Computed values

* BaAl2Si2 (Pnma, No. 62), (010) facet, 8.5 Å thick: MACE-MPA-0 (machine-learned potential) specific surface energy 0.8 J/m^2
* SnGeO4 (P21/c, No. 14), (001) facet, 7.5 Å thick: SevenNet-l3i5 (machine-learned potential) specific surface energy 1.2 J/m^2
* NiPt (R-3m, No. 166), (10-10) facet, 3.9 Å thick: PET-OMat-S (machine-learned potential) specific surface energy 1.9 J/m^2
* rock-salt zirconium nitride, (001) facet, 13.7 Å thick: BLYP (remark: doubtful: it includes the strain energy of another functional's geometry) specific surface energy 1.0 J/m^2
* LaNiZn (P-62m, No. 189), (10-10) facet, 12.6 Å thick: PBE specific surface energy 1.1 J/m^2
* CdHgTe2 (R3m, No. 160), (11-20) facet, 4.7 Å thick: r2SCAN specific surface energy 0.2 J/m^2
* wurtzite InP (P63mc), (11-20) surface, 8.3 Å film: CHGNet 0.3.0+D3(BJ) (machine-learned potential) specific surface energy 0.4 J/m^2 [expt.: InP (F-43m): surface energy 0.86 J/m² (single crystal, (110) face, indentation bend fracture)]
* Na2PtC2 (P-3m1, No. 164), (11-20) facet, 4.5 Å thick: PET-OMat-S (machine-learned potential) specific surface energy 0.4 J/m^2
* anatase titanium dioxide, (110) facet, 5.4 Å thick: PET-OMat-S (machine-learned potential) specific surface energy 0.9 J/m^2 [expt.: TiO2 (anatase, I41/amd): mean surface energy 0.7 J/m²]
* scheelite-type lead molybdate, (001) facet, 6.0 Å thick: PBE (remark: doubtful: it includes the strain energy of another functional's geometry) specific surface energy 0.2 J/m^2
* K2PbPCl (Cmmm, No. 65), (100) facet, 6.5 Å thick: r2SCAN specific surface energy 0.1 J/m^2
* TiNbSi2 (Cmmm), (010) surface, 4.5 Å film: PBEsol specific surface energy 1.4 J/m^2